When Sr4PSbICl [P-1] (ordered P-1 structure) is calculated with SG4, the hole effective mass m_h* harmonically averaged over directions is 0.678 m_0.
When RaSrSTe [R3m] (using the BaSrSTe cell parameters) is calculated with r2SCAN+rVV10, the hole effective mass m_h* harmonically averaged over directions is 0.497 m_0.
We ran TM on BaGa2B2S7 [R32] (remark: doubtful) and found that its hole effective mass m_h* harmonically averaged over directions is 4.621 m_0.
When SrLa2SnO6 [R-3] is calculated with DFT-PBEsol, the hole effective mass m_h* harmonically averaged over directions is 1.195 m_0, the VRH shear modulus G is 47.81 GPa, the polycrystalline Young's modulus (Hill) is 122.8 GPa, the second-order elastic constant C11 is 204.5 GPa and the second-order elastic constant C12 is 91.78 GPa.
When ordered WS0.75Se1.25 [Pm] (biaxially strained by -1.6% in the (001) plane) is calculated with r2SCAN+D3(BJ), the hole effective mass m_h* harmonically averaged over directions is 0.830 m_0, the elastic strain energy is 8.742 meV per atom and the half-trace of the in-plane stress tensor (compression negative) is -4.513 GPa.
We ran rVV10 on C5H4P2O3Se2 [P-1] (at 2 GPa) and found that its hole effective mass m_h* harmonically averaged over directions is 1.624 m_0.
We ran DFT-r2SCAN on Li2MgSiS4 [I-4] (biaxially strained by +1% in the (001) plane) (remark: doubtful) and found that its hole effective mass m_h* harmonically averaged over directions is 1.340 m_0.
When indium gallium aluminum oxide (In2GaAlO6) [Cm] ((010) plane strained biaxially by +1%, remaining dimensions unchanged) is calculated with mBJ (remark: doubtful), the hole effective mass m_h* harmonically averaged over directions is 3.863 m_0.
When ordered Ga0.75Al0.25N [P3m1] (uniaxial [0001] strain of +0.8%) is calculated with DFT-PBEsol, the hole effective mass m_h* harmonically averaged over directions is 0.603 m_0, the elastic strain energy is 0.732 meV per atom and the applied uniaxial stress (σ > 0 for tension) is 2.777 GPa.
When C4H6N4O3Se2 [P-1] is calculated with HSE06+D3(BJ) (remark: doubtful), the hole effective mass m_h* harmonically averaged over directions is 5.024 m_0.
We ran rev-vdW-DF2 on cinnabar-type mercuric oxide and found that its hole effective mass m_h* harmonically averaged over directions is 1.655 m_0.
When PbGeTeO6 [P-6c2] is calculated with DFT-r2SCAN, the hole effective mass m_h* harmonically averaged over directions is 0.719 m_0.
When Cd3STe2 [Imm2] (biaxially strained by -1% in the (001) plane) is calculated with WC, the hole effective mass m_h* harmonically averaged over directions is 0.158 m_0, the elastic strain energy is 0.730 meV per atom and the half-trace of the in-plane stress tensor (compression negative) is -0.383 GPa.
We ran MVS on Ba4YAsO8 [Cmmm] and found that its hole effective mass m_h* harmonically averaged over directions is 2.488 m_0.
When Be2Cd2Se3Te [C2] is calculated with GLLB-SC, the hole effective mass m_h* harmonically averaged over directions is 0.318 m_0.
When BeCu2SiS4 [Ama2] is calculated with r2SCAN+D3(BJ), the hole effective mass m_h* harmonically averaged over directions is 0.948 m_0 and the E − E(I-42m ordering) is -0.654 meV per atom.
When Ca3Al3Ge2NbO14 [P321] is calculated with DFT-PBEsol (remark: doubtful), the hole effective mass m_h* harmonically averaged over directions is 2.563 m_0.
We ran DFT-r2SCAN on In4SnS4 [Pa-3] (on the lattice of In4SnSe4) and found that its hole effective mass m_h* harmonically averaged over directions is 0.526 m_0.
We ran MS-B86bl on lead cadmium sulfide (Pb3CdS4) [P4/mmm] and found that its hole effective mass m_h* harmonically averaged over directions is 0.129 m_0.
When silver cobalt rhodium fluoride (AgCoRhF6) [P312] is calculated with AM05+U, the hole effective mass m_h* harmonically averaged over directions is 3.977 m_0 and the largest local spin magnetic moment μ_spin is 2.790 Bohr magnetons.
When Bi3SbV4O16 [P2] is calculated with DFT-r2SCAN (remark: doubtful: two programs disagree under PBEsol), the hole effective mass m_h* harmonically averaged over directions is 1.360 m_0.
We ran LDA+U on C5FeO5 [C2/c] (at 1.5 GPa) (remark: doubtful) and found that its hole effective mass m_h* harmonically averaged over directions is 5.008 m_0.
When cubic calcium metasilicate perovskite is calculated with rMGGAC (remark: doubtful: the run may have ended in a false, metastable or unconverged electronic or spin state), the hole effective mass m_h* harmonically averaged over directions is 0.880 m_0.
When CsZnP [P-6m2] is calculated with r2SCAN+D3(BJ)+SOC (remark: doubtful), the hole effective mass m_h* harmonically averaged over directions is 0.262 m_0.
Measurements on unstrained SiC (phase not stated) find a hole mass of 1 m_e. We ran GFN1-xTB (tight binding) on 21H-silicon carbide ((0001) plane strained biaxially by +2%, remaining dimensions unchanged) and found that its hole effective mass m_h* harmonically averaged over directions is 0.868 m_0.
We ran DFT-r2SCAN on TlRbLi2TeSe [Pm] (+3% biaxial strain in the (001) plane, other dimensions held) and found that its hole effective mass m_h* harmonically averaged over directions is 0.536 m_0.
We ran WC on zinc-blende magnesium selenide [F-43m] (under +1.12% shear between [001] and [110]) and found that its hole effective mass m_h* harmonically averaged over directions is 0.491 m_0.
We ran DFT-r2SCAN on triclinic silver dimolybdate (biaxially strained by +1% in the (100) plane) (remark: doubtful) and found that its hole effective mass m_h* harmonically averaged over directions is 2.025 m_0.
When sodium aluminate [P6_3/mmc] (using the AgAlO2 cell parameters) is calculated with DFT-PBEsol (remark: doubtful), the hole effective mass m_h* harmonically averaged over directions is 1.027 m_0.
We ran mTASK on CaO [Pm-3m] and found that its hole effective mass m_h* harmonically averaged over directions is 0.760 m_0.
When dolomite CaMgC2O6 is calculated with rev-vdW-DF2 (remark: doubtful), the hole effective mass m_h* harmonically averaged over directions is 3.809 m_0.
When copper bismuth oxide (CuBiO2) [P6_3/mmc] is calculated with DFT-PBEsol, the hole effective mass m_h* harmonically averaged over directions is 1.528 m_0, the VRH shear modulus G is 18.59 GPa, the polycrystalline Young's modulus (Hill) is 52.72 GPa, the second-order elastic constant C11 is 135.4 GPa and the second-order elastic constant C12 is 70.94 GPa.